Calculated properties

Q: What does GGA-PBEsol give for Cu on the Ru site (CuRu) in ruthenium diboride in Pmmn, #59 (site fraction 1/8)?
A: The average DOS within approximately ±0.4 eV of the Fermi level is 0.291 states/eV per atom.

Q: What does GGA-PBEsol give for Sr3TaTi2O9 in P-3m1, #164?
A: The average DOS within approximately ±0.4 eV of the Fermi level is 0.191 states/eV per atom.

Q: What does r²SCAN+D3(BJ)+SOC give for Zn on the Al site (ZnAl) in Sc6Al2CO in Fm-3m, #225 (site fraction 1/8)?
A: The average DOS within approximately ±0.4 eV of the Fermi level is 0.418 states/eV per atom.

Q: What does r2SCAN meta-GGA give for Si substituting for Ge in Ba5SnGe2 in Fmmm (1 in 8)?
A: The average DOS within approximately ±0.4 eV of the Fermi level is 0.418 states/eV per atom.

Q: What does DFT-LDA give for vanadium on the Ti site in TiW2 in Fd-3m, #227 (site fraction 1/8)?
A: The average DOS within approximately ±0.4 eV of the Fermi level is 0.587 states/eV per atom.

Q: What does GGA-PBEsol give for In on the Al site (InAl) (14-fold site) in ScTiNi4Al2 in P4/mmm, #123 (site fraction 1/8)?
A: The average DOS within approximately ±0.4 eV of the Fermi level is 0.668 states/eV per atom.

Q: What does GGA-PBEsol give for Fe substituting for Pt in Pt2Sn3 in P63/mmc (8.33% Fe) (remark: doubtful: differences from other cells or methods may come from unequal k-meshes, smearings or other settings)?
A: The average DOS within approximately ±0.4 eV of the Fermi level is 0.361 states/eV per atom.

Q: What does HSE06 hybrid DFT give for Mg on the Si site (MgSi) in Co2AlSi2 in P-3m1, #164 (16.7% Mg doping)?
A: The average DOS within approximately ±0.4 eV of the Fermi level is 0.359 states/eV per atom.

Task: estimate the DFT-LDA result for Pt on the Fe site (PtFe) (site 2 of 4) in Sc3Fe8Ga in R3m, #160 (12.5% Pt doping).
Answer: average DOS within approximately ±0.4 eV of the Fermi level 1.002 states/eV per atom, DOS spin polarization near EF -18.49 %, net spin magnetization integrated over the cell 9.725 μB and largest single-site spin moment (m_max) 1.568 μB

Q: What does GAM give for a neutral Sc-on-Cu antisite in ScCu4P2 in P42/mnm (28-atom cell)?
A: The average DOS within approximately ±0.4 eV of the Fermi level is 0.287 states/eV per atom.

Q: What does HSE06 hybrid DFT give for neutral Ta on the Ti site (TaTi) in TiAlTa2C4 in P2/m, #10 (simulation box of 32 atoms)?
A: The average DOS within approximately ±0.4 eV of the Fermi level is 0.195 states/eV per atom.

Task: estimate the rev-vdW-DF2 result for Pb on the Ga site (PbGa) in GaSn2Sb in I-42d, #122 (site fraction 1/8).
Answer: average DOS within approximately ±0.4 eV of the Fermi level 0.190 states/eV per atom

Task: estimate the BEEF-vdW result for TiNi4Cu3 in Fmmm, #69.
Answer: average DOS within approximately ±0.4 eV of the Fermi level 0.627 states/eV per atom

Q: What does r2SCAN meta-GGA give for Ag4Sb3AsSe4 in Pm, #6?
A: The average DOS within approximately ±0.4 eV of the Fermi level is 0.084 states/eV per atom and the AgSbSe–AgAsSe mixing energy (Pnma endmembers as reference) is -0.870 meV per atom.

Q: What does GGA-PBEsol give for a neutral V vacancy in VMo6 in R-3m (28-atom cell)?
A: The average DOS within approximately ±0.4 eV of the Fermi level is 0.655 states/eV per atom.

Task: estimate the r2SCAN meta-GGA result for neutral Si on the Pt site (SiPt) in PtNi2Si3 in R3m, #160 (simulation box of 24 atoms).
Answer: average DOS within approximately ±0.4 eV of the Fermi level 0.347 states/eV per atom

Task: estimate the HSE06 hybrid DFT result for neutral Zn on the Au site (ZnAu) (15-fold site) in CaAu6Zn6 in P6/mmm, #191 (simulation box of 39 atoms).
Answer: average DOS within approximately ±0.4 eV of the Fermi level 0.282 states/eV per atom

Task: estimate the r2SCAN meta-GGA result for In substituting for Zn (next to 6 Pd and 8 Zn) in Pd2Zn3 in R-3m (1 in 21).
Answer: average DOS within approximately ±0.4 eV of the Fermi level 0.218 states/eV per atom

Task: estimate the HSE06 hybrid DFT result for Pb on the As site (PbAs) in Nb3AsTe3 in P63/m, #176 (site fraction 1/6).
Answer: average DOS within approximately ±0.4 eV of the Fermi level 0.309 states/eV per atom

Task: estimate the MS-PBEl result for S substituting for C in Hf3CP in Cmcm (1 in 6).
Answer: average DOS within approximately ±0.4 eV of the Fermi level 0.338 states/eV per atom

Task: estimate the r2SCAN meta-GGA result for Ir12SnGe3 in P-42m, #111.
Answer: average DOS within approximately ±0.4 eV of the Fermi level 0.605 states/eV per atom and Ir3Ge–Ir3Sn mixing energy (I4/mcm endmembers as reference) 21.31 meV per atom

Task: estimate the r2SCAN meta-GGA result for a neutral missing Sb atom (VSb) in PtPd3Sb in C2/m, #12 (simulation box of 30 atoms).
Answer: average DOS within approximately ±0.4 eV of the Fermi level 0.732 states/eV per atom

Task: estimate the r2SCAN meta-GGA result for CaY3Zr2N6 in C2/m, #12.
Answer: average DOS within approximately ±0.4 eV of the Fermi level 0.143 states/eV per atom

Task: estimate the rVV10 result for Ti3Ni in Imm2, #44.
Answer: average DOS within approximately ±0.4 eV of the Fermi level 1.207 states/eV per atom